Computed values

r2SCAN meta-GGA gives the hcp Ru(0001) / 1 atomic plane of rock-salt TiN(001) / hcp Ru(0001) junction (listed from the bottom up, matched at 16:11:16 surface cells, strained by up to 2.1%, each crystal's close-packed rows turned from the last one's by 4° then 4°) (remark: an idealized interface; a layer is distorted or partly rebuilt; a lower structure may exist) a d_int (lower Ru to TiN) of 2.31 angstrom, a shortest Ru–N interatomic distance at the lower Ru/TiN interface of 2.00 angstrom and a shortest Ru–Ti interatomic distance at the lower Ru/TiN interface of 2.53 angstrom. r2SCAN meta-GGA gives the Cu/TiN/Cu trilayer of fcc Cu(111) and N-terminated rock-salt TiN(111), 15 atomic planes thick (listed from the bottom up, matched at 13:9:13 surface cells, strained by up to 1%, each crystal's close-packed rows turned from the last one's by 14° then 14°, the two leads aligned) (remark: an idealized interface) a d between TiN and overlying copper of 1.76 angstrom, a d_min(N-Cu) between the TiN and the top Cu of 1.91 angstrom and a d_min(Ti-Cu) between the TiN and the top Cu of 2.77 angstrom. r2SCAN meta-GGA gives the fcc Ir(111) / Rh2Si-terminated MnP-type RhSi(101) junction (listed from the bottom up, matched at 12:3 surface cells, strained by up to 1.8%, close-packed rows parallel) (remark: an idealized interface) an interlayer spacing between the lower Ir and the upper RhSi of 2.45 angstrom, a nearest-neighbor Ir-Si separation between the lower Ir and the upper RhSi of 2.32 angstrom and a nearest-neighbor Ir-Rh separation between the lower Ir and the upper RhSi of 2.70 angstrom. r2SCAN meta-GGA gives the CsCl-type NiAl(110) / Ta-terminated rock-salt TaN(111) (15 atomic planes) / CsCl-type NiAl(110) junction (listed from the bottom up, matched at 8:11:8 surface cells, strained by up to 2.4%, each crystal's close-packed rows turned from the last one's by 8° then 8°) (remark: an idealized interface; a layer is distorted or partly rebuilt; a lower structure may exist) a vertical distance between the facing atomic planes of TaN and the NiAl below it of 2.28 angstrom, a nearest-neighbour Al–N spacing (minimum) between the underlying NiAl and the TaN of 3.56 angstrom, a nearest-neighbour Al–Ta spacing (minimum) between the underlying NiAl and the TaN of 2.64 angstrom, a nearest-neighbour Ni–N spacing (minimum) between the underlying NiAl and the TaN of 3.44 angstrom and a nearest-neighbour Ni–Ta spacing (minimum) between the underlying NiAl and the TaN of 2.48 angstrom. r²SCAN+rVV10 gives the CsCl-type RuAl(110) / one sheet of h-BN / CsCl-type RuAl(110) junction (listed from the bottom up, matched at 5:12:5 surface cells, strained by up to 1.4%, each crystal's close-packed rows turned from the last one's by 5° then 5°, taking the sheet's zigzag rows) (remark: an idealized interface; a layer is distorted or partly rebuilt) an interlayer spacing (between the lower RuAl and the h-BN) of 2.72 Å, a shortest Al-B distance (between the lower RuAl and the h-BN) of 2.60 Å, a shortest Al-N distance (between the lower RuAl and the h-BN) of 2.32 Å, a shortest Ru-B distance (between the lower RuAl and the h-BN) of 2.54 Å and a shortest Ru-N distance (between the lower RuAl and the h-BN) of 2.21 Å. r2SCAN meta-GGA predicts that the Ta-terminated NaCl-type TaN(111)/fcc Ir(111) heterostructure (listed from the bottom up, matched at 3:4 surface cells, strained by up to 0.5%, each crystal's close-packed rows turned from the last one's by 30°) (remark: an idealized interface) has an interlayer spacing (between the lower TaN and the upper Ir) of 2.22 Å, a shortest N-Ir nearest-neighbor distance across the Ir-on-TaN interface of 3.57 angstrom and a shortest Ta-Ir nearest-neighbor distance across the Ir-on-TaN interface of 2.47 angstrom. r2SCAN meta-GGA gives the fcc Cu(111) / 4 atomic planes of fcc Rh(111) / fcc Cu(111) junction (listed from the bottom up, strained by up to 3.9%, close-packed rows parallel, the two leads aligned) (remark: an idealized interface) an interlayer separation d (lower Cu/Rh) of 2.17 angstrom and a smallest nearest-neighbour Cu–Rh separation between the lower copper crystal and the rhodium of 2.63 angstrom. r2SCAN meta-GGA predicts that the fcc Au(111) / fcc Cu(111) interface (listed from the bottom up, matched at 3:4 surface cells, strained by up to 0.1%, each crystal's close-packed rows turned from the last one's by 30°) (remark: an idealized interface) has an interlayer spacing at the Au (bottom)/Cu (top) interface of 2.33 angstrom and a minimum interatomic distance d_min between the lower Au slab and the upper Cu slab of 2.51 angstrom. r2SCAN meta-GGA gives the fcc Ir(111) / C11b MoSi2(110) junction (listed from the bottom up, matched at 3:1 surface cells, strained by up to 2.2%, close-packed rows parallel) (remark: an idealized interface) an interlayer spacing between the lower Ir and the upper MoSi₂ of 2.18 angstrom, a nearest-neighbor Ir-Si separation between the lower Ir and the upper MoSi₂ of 2.36 angstrom and a nearest-neighbor Ir-Mo separation between the lower Ir and the upper MoSi₂ of 2.71 angstrom. r2SCAN meta-GGA gives the hcp Ru(0001) / 3 atomic planes of Ta-terminated rock-salt TaN(111) / CsCl-type RuAl(110) junction (listed from the bottom up, matched at 21:16:11 surface cells, strained by up to 2.7%, each crystal's close-packed rows turned from the last one's by 11° then 11°) (remark: an idealized interface) a d_int (lower Ru to TaN) of 2.21 angstrom, a shortest Ru–N interatomic distance at the lower Ru/TaN interface of 3.45 angstrom and a shortest Ru–Ta interatomic distance at the lower Ru/TaN interface of 2.43 angstrom. r2SCAN meta-GGA predicts that the Cu/TaN/Cu trilayer of fcc Cu(111) and Ta-terminated rock-salt TaN(111), 7 atomic planes thick (listed from the bottom up, matched at 13:9:13 surface cells, strained by up to 1.5%, each crystal's close-packed rows turned from the last one's by 14° then 14°, the two leads aligned) (remark: an idealized interface) has a d between TaN and overlying copper of 2.21 angstrom, a d_min(N-Cu) between the TaN and the top Cu of 3.40 angstrom and a d_min(Ta-Cu) between the TaN and the top Cu of 2.46 angstrom. r2SCAN meta-GGA gives the interface between fcc Cu(111) and C49-type HfSi₂(001) (listed from the bottom up, matched at 19:4 surface cells, strained by up to 1.9%, each crystal's close-packed rows turned from the last one's by 1°) (remark: an idealized interface) an interlayer spacing between the lower Cu and the upper HfSi₂ of 2.05 angstrom, a nearest-neighbor Cu-Si separation between the lower Cu and the upper HfSi₂ of 2.23 angstrom and a nearest-neighbor Cu-Hf separation between the lower Cu and the upper HfSi₂ of 2.57 angstrom.